Relaxed structures from a DFT study of the gas-phase protolysis ScCp3 + CH3OH → Sc(CH3O)Cp2 + CpH

They can include metastable forms and fragments. Learned potentials proposed many of the starting structures.

The products' complex (16 C, 19 H, 1 O and 1 Sc atoms, singlet), relaxed in ωB97X-D3(BJ):
37
pbc="F F F"
Sc 0.365 -0.417 -0.548
C 1.625 0.283 -2.554
H 2.701 0.104 -2.552
C 0.977 1.454 -2.095
H 1.467 2.336 -1.682
C -0.418 1.267 -2.238
H -1.188 1.997 -1.988
C -0.637 -0.019 -2.792
H -1.605 -0.46 -3.029
C 0.629 -0.625 -2.993
H 0.805 -1.618 -3.406
C -2.604 0.581 1.969
H -3.554 0.044 2.013
C -1.779 0.836 3.004
H -1.934 0.541 4.044
C -0.569 1.583 2.513
H -0.445 2.559 3.016
C -0.837 1.741 1.042
H -0.19 2.3 0.365
C -2.014 1.142 0.737
H -2.489 1.108 -0.246
C -1.378 -2.033 0.197
H -2.421 -1.721 0.267
C -0.405 -1.944 1.234
H -0.565 -1.519 2.224
C 0.802 -2.481 0.744
H 1.75 -2.511 1.281
C 0.594 -2.877 -0.602
H 1.341 -3.321 -1.262
C -0.765 -2.626 -0.926
H -1.241 -2.828 -1.885
C 2.746 1.242 0.694
H 2.326 2.211 1.039
H 3.275 1.438 -0.26
H 3.51 0.938 1.436
O 1.76 0.276 0.564
H 0.366 1.017 2.676

The reactants' complex (16 C, 19 H, 1 O and 1 Sc atoms, singlet), relaxed in ωB97X-D3(BJ):
37
pbc="F F F"
Sc 0.345 -0.45 0.366
C 1.071 -2.818 0.269
H 0.59 -3.561 0.907
C 2.226 -2.065 0.59
H 2.785 -2.123 1.522
C 2.52 -1.223 -0.507
H 3.336 -0.501 -0.563
C 1.564 -1.479 -1.523
H 1.509 -0.975 -2.487
C 0.676 -2.467 -1.046
H -0.177 -2.88 -1.583
C 0.117 -0.93 2.77
H 0.134 -1.97 3.097
C 1.241 -0.075 2.654
H 2.274 -0.332 2.884
C 0.787 1.184 2.2
H 1.413 2.057 2.016
C -0.617 1.114 2.039
H -1.264 1.913 1.685
C -1.032 -0.193 2.393
H -2.054 -0.57 2.364
C -2.497 1.512 -1.442
H -2.917 2.52 -1.433
C -1.819 0.897 -2.547
H -1.667 1.341 -3.534
C -1.447 -0.396 -2.168
H -0.971 -1.131 -2.816
C -1.815 -0.585 -0.789
H -1.949 -1.567 -0.316
C -2.525 0.604 -0.392
H -3.01 0.762 0.572
C 0.654 2.715 -0.701
H 1.597 2.942 -0.187
H 0.635 3.25 -1.663
H -0.199 3.046 -0.089
O 0.602 1.309 -0.935
H -0.114 1.127 -1.606
